Simulation summary

r²SCAN run on Cs2Ni2W3O12 [P213] finished: bulk modulus B = 52 GPa